{"compound": "trigonal potassium chromium disulfide", "space_group": "P3̄m1, #164", "system": "(101̄0) surface plane, d_slab = 12.4 Å", "method": "HSE06 hybrid DFT", "maximum spin magnetic moment on a single atom [μB]": 3.103}
{"compound": "trigonal SrCaCu₂As₂", "space_group": "P3̄m1, #164", "system": "Si incorporated on the As sublattice, sublattice concentration 1/8", "method": "mBEEF", "calculated energy separation between the highest filled and lowest empty states [eV]": 0.000}
{"compound": "Ru5NiAl6", "space_group": "P4/mmm", "system": "Mn substituting for Ru (site 3 of 3), 1 in 20", "method": "r²SCAN+rVV10", "ΔE_sub [eV]": 0.37}
{"compound": "B2 nickel monoaluminide", "system": "W incorporated on the Al sublattice, sublattice concentration 1/16", "method": "DFT-LDA", "remark": "doubtful: it includes the strain energy of another functional's geometry", "ΔE_sub [eV]": 2.45}
{"compound": "monoclinic SnPt₃S₈", "space_group": "P2/m, #10", "system": "atomically thin sheet, 1-layer-thick film", "method": "HSE06+D3", "ionization energy [eV]": 6.79}
{"compound": "Mg₅Rh₆Bi", "system": "(010)-cut slab, ~13 Å slab cut parallel to {110} of the cubic parent structure, with Cd occupying the outermost Mg sites", "method": "r2SCAN meta-GGA", "remark": "doubtful", "density of states N(E) averaged over approximately EF ± 0.2 eV [states/eV per atom]": 0.432}
{"compound": "hexagonal TiW₂NbSe₈", "space_group": "P6̄m2, #187", "system": "neutral antisite Ti on the W sublattice, 36-atom supercell", "method": "MS-B86bl", "density of states N(E) averaged over approximately EF ± 0.4 eV [states/eV per atom]": 0.446}
{"compound": "V6W5Mo", "space_group": "Immm", "system": "(001) surface, 19.3 Å film", "method": "HSE06 hybrid DFT", "remark": "doubtful: it includes the strain energy of another functional's geometry", "specific surface energy [J m⁻²]": 3.29}
{"compound": "monoclinic SnPtS₂Te₂", "space_group": "Pm, #6", "system": "Se incorporated on the Te sublattice (next to 1 Pt and 2 Sn), 12.5% Se substitution", "method": "HSE12", "calculated widest DOS gap near the Fermi level EF [eV]": 0.979, "calculated energy separation between the highest filled and lowest empty states [eV]": 0.979}
{"compound": "tetragonal ScRhAu₂", "space_group": "P4/mmm, #123", "method": "r2SCAN meta-GGA", "density of states N(E) averaged over approximately EF ± 0.4 eV [states/eV per atom]": 0.167}
{"compound": "monoclinic Sr₃Cu₂Sn₇", "space_group": "P2/m, #10", "system": "neutral Sn vacancy (site 3 of 4), 24-atom supercell", "method": "MGGAC", "density of states N(E) averaged over approximately EF ± 0.4 eV [states/eV per atom]": 0.354}
{"compound": "HgZn2S3", "space_group": "R3m", "system": "(11-20) surface, 5.8 Å film", "method": "r²SCAN+SOC", "remark": "doubtful: it includes the strain energy of another functional's geometry", "specific surface energy [J m⁻²]": 0.39}
{"compound": "rhombohedral Mg₄Pt₂PdAu", "space_group": "R3̄m, #166", "system": "(101̄0) surface plane, d_slab = 5.2 Å", "method": "r²SCAN+SOC", "calculated energy gap [eV]": 0.00}
{"compound": "monoclinic InVO4", "space_group": "C2/m", "method": "WC", "calculated widest DOS gap near the Fermi level EF [eV]": 3.030, "calculated energy separation between the highest filled and lowest empty states [eV]": 3.030}
{"compound": "monoclinic SrPSe₃", "space_group": "P2₁/c, #14", "system": "(110) surface plane, d_slab = 9.2 Å", "method": "HSE12", "remark": "doubtful: the gap is so narrow that the bands may be crossed or inverted", "calculated smallest valence-to-conduction band gap at the same k-point [eV]": 0.096}
{"compound": "rhombohedral Pd₂NiGe₄", "space_group": "R3̄m, #166", "system": "(112̄0) surface plane, d_slab = 3.9 Å", "method": "r2SCAN meta-GGA", "vacuum work function [eV]": 4.81}
{"compound": "trigonal Sr₂CN₂F₂", "space_group": "P3̄m1, #164", "system": "(112̄0) surface plane, d_slab = 6.0 Å", "method": "r²SCAN+D4", "conduction band minimum below the vacuum level [eV]": 0.83}
{"compound": "Sr2Ti2AsSbOF2", "space_group": "I4mm", "system": "N substituting for O, 1 in 4", "method": "MACE-MPA-0 (machine-learned potential)", "ΔE_sub [eV]": 2.50}
{"compound": "tetragonal Sc₂MoO₆", "space_group": "P4₂/mnm, #136", "system": "neutral Sc vacancy, 36-atom supercell", "method": "HSE06 hybrid DFT", "remark": "doubtful", "calculated widest DOS gap near the Fermi level EF [eV]": 1.865}
{"compound": "Mg2Pd8Zn", "space_group": "P4/mmm", "system": "Cd substituting for Pd (site 1 of 3), 1 in 32", "method": "DFT (PBEsol)", "ΔE_sub [eV]": -0.52}
{"compound": "monoclinic BaAgBiTe₃", "space_group": "P2₁/m, #11", "method": "r2SCAN meta-GGA", "mean atomic volume [A^3/atom]": 35.1}
{"compound": "tetragonal YRhBi₂", "space_group": "P4/nmm, #129", "system": "(100) surface plane, d_slab = 4.5 Å", "method": "r2SCAN meta-GGA", "density of states N(E) averaged over approximately EF ± 0.2 eV [states/eV per atom]": 0.274}
{"compound": "orthorhombic LiCaBi", "space_group": "Pnma, #62", "system": "(100) surface plane, d_slab = 11.5 Å", "method": "HSE06 hybrid DFT", "remark": "doubtful: it includes the strain energy of another functional's geometry", "specific surface energy [J m⁻²]": 0.87}
{"compound": "orthorhombic Ba₂SrO₃", "space_group": "Immm, #71", "method": "r²SCAN+D3(BJ)", "calculated widest DOS gap near the Fermi level EF [eV]": 2.543, "calculated energy separation between the highest filled and lowest empty states [eV]": 2.543}